According to HSE, the point defect Sc_{Si} in 3C-SiC (space group F-43m) (3C polytype, charge 0, spin 1/2, about C3v symmetry, nucleus: Si with 4 C at 1.84 to 1.90 Å, 3.86 Å from the atom with the most spin, mean of 6 alike) has a ∫(ρ↑ − ρ↓) dV over the atom's Voronoi cell of 0.000 electrons. According to HSE06 ΔSCF, a Zr atom (bonded to 6 O at 1.97 to 2.48 Å; 2.2 Å from the defect's centre; 1.5 Å into the orthorhombic Hf0.5Zr0.5O2 from the interface) at an O vacancy with added 2 H (charge +4; 0.7 Å into the amorphous SiO2 from the interface) in a stack of orthorhombic Hf0.5Zr0.5O2(100) on amorphous SiO2 (remark: atoms' shifts narrowly missed their lab check; one small model of the interface; the alloy is an ordered stand-in; the passivant doesn't stay bonded at the defect) has a Zr 3d core-level shift from the average line within undefected orthorhombic-phase Hf0.5Zr0.5O2 of 1.58 eV. At the HSE level, Sc_{Hf}–Cu_{i} in monoclinic HfO2 (most stable geometry for each charge state) (remark: the supercell may bias an open shell's anisotropy; not checked against measurements) shows a (+1/0) charge transition level above the VBM at -1.5% hydrostatic volume change of 2.834 eV, a (+1/0) charge transition level above the VBM at +1.5% hydrostatic volume change of 2.842 eV, a CTL (+1/0) referenced to the valence band edge, -2% in-plane biaxial strain on (001) of 2.799 eV, a CTL (+1/0) referenced to the valence band edge, +2% in-plane biaxial strain on (001) of 2.860 eV, a thermodynamic transition level ε(+1/0) relative to the valence band maximum, uniaxial stress along [100] giving -1% strain of 2.832 eV and a thermodynamic transition level ε(+1/0) relative to the valence band maximum, uniaxial stress along [100] giving +1% strain of 2.844 eV. At the r2SCAN+rVV10 level, one H2O molecule in vitreous GeSe (at the saddle point of the hop through one cell's limiting aperture, centered 1.66 Å from the closest atom of the undeformed glass, nearest contact H–Se 2.19 Å) (remark: a learned potential made the glass; a lower path may be missing) shows a 7th highest harmonic frequency of the guest (host atoms fixed) of 270 cm⁻¹ and a 8th highest harmonic frequency of the guest (host atoms fixed) of 190 cm⁻¹.